Calculated properties

With r2SCAN, we obtain for orthorhombic LaCoPb₂Si (space group Fmm2) a θD from the mean sound velocity of 238.9 K. With HSE06, we obtain for orthorhombic Au₃TaSe₂S₂ (space group Cmm2) a θD from the mean sound velocity of 170.0 K. With r2SCAN, we obtain for orthorhombic LuTi₂Ir₂ (space group Fmmm) a θD from the mean sound velocity of 221.4 K. Calculations on BiInS3 (space group Pnma) with PBEsol yield a θD from the mean sound velocity of 196.2 K. With PBEsol, we obtain for rhombohedral MgCd₃S₂Se₂ (space group R3m) a θD from the mean sound velocity of 211.9 K. With MACE-MPA-0 (machine-learned potential), we obtain for monoclinic Ca₄Cu₂SO₅ (space group C2/m) a θD from the mean sound velocity of 470.8 K. With PET-OMat-S (machine-learned potential), we obtain for monoclinic In₂Ga₂AlN₅ (space group C2) a θD from the mean sound velocity of 529.9 K. Calculations on orthorhombic MoRu₃Al₂ (space group Cmmm) with MACE-MPA-0 (machine-learned potential) yield a θD from the mean sound velocity of 507.1 K. Calculations on monoclinic Be₂Si₂As₃P (space group Pm) with r2SCAN yield a θD from the mean sound velocity of 512.9 K. With PBEsol, we obtain for monoclinic Ru₃Pt₂Ni (space group Cm) a θD from the mean sound velocity of 395.6 K. With PET-OMat-S (machine-learned potential), we obtain for Sc2Cu4AlGa5 (space group Cmmm) a θD from the mean sound velocity of 382.3 K. With PBEsol, we obtain for Au2AgZn (space group R-3m) a θD from the mean sound velocity of 182.0 K. With PBEsol, we obtain for trigonal Ca₂MgO₃ (space group P3̄m1) a θD from the mean sound velocity of 691.9 K. Calculations on orthorhombic InAlBP₃ (space group Imm2) with SevenNet-l3i5+D3(BJ) (machine-learned potential) (remark: doubtful: it relaxed to a cell whose proportions differ from the given one's by over 8%) yield a θD from the mean sound velocity of 356.2 K. Calculations on monoclinic Cd₂MnNbO₆ (space group C2) with HSE06 (remark: not the ground state) yield a θD from the mean sound velocity of 492.4 K. Calculations on monoclinic Mg₃LuSc₂N₃O₃ (space group C2/m) with HSE06 yield a θD from the mean sound velocity of 754.9 K. Calculations on VCu2 (space group I4/mmm) with PBEsol yield a θD from the mean sound velocity of 400.8 K. With PBEsol, we obtain for orthorhombic Y₂Ge₅ (space group Pmmn) a θD from the mean sound velocity of 345.6 K. Calculations on orthorhombic SnSbO₂Cl (space group Cmcm) with MACE-MPA-0 (machine-learned potential) yield a θD from the mean sound velocity of 228.9 K. Calculations on hexagonal SrAuAg (space group P6̄m2) with PBEsol yield a θD from the mean sound velocity of 172.5 K. With PET-OMat-S (machine-learned potential), we obtain for Ga4AlN3P2 (space group C2) a θD from the mean sound velocity of 538.3 K. With PBEsol, we obtain for monoclinic IrRhAl₄ (space group C2/m) a θD from the mean sound velocity of 507.8 K. Calculations on rhombohedral BaMgAuZn (space group R3m) with PBEsol yield a θD from the mean sound velocity of 175.6 K. With PBEsol, we obtain for orthorhombic YPtAg (space group Cmcm) a θD from the mean sound velocity of 231.6 K. With SevenNet-l3i5 (machine-learned potential), we obtain for tetragonal MoCoRhCu (space group I4̄m2) a θD from the mean sound velocity of 328.7 K. Calculations on tetragonal LiAgHgBr₄ (space group I4̄) with r2SCAN yield a θD from the mean sound velocity of 97.21 K. With PBEsol, we obtain for RuFeIrSi (space group F-43m) a θD from the mean sound velocity of 423.0 K. Calculations on orthorhombic VNi₂Zn (space group Cmmm) with PBEsol yield a θD from the mean sound velocity of 484.4 K. Calculations on HfZrIr2W2 (space group Imm2) with MACE-MPA-0 (machine-learned potential) yield a θD from the mean sound velocity of 316.9 K. Calculations on BaSrUCoO6 (space group F-43m) with MACE-MPA-0 (machine-learned potential) yield a θD from the mean sound velocity of 184.0 K. With HSE06, we obtain for monoclinic CsRbAg₆TeS₃ (space group Cm) a θD from the mean sound velocity of 105.6 K. With PBEsol, we obtain for tetragonal Sr₄Se₃Te (space group I4/mmm) a θD from the mean sound velocity of 249.4 K.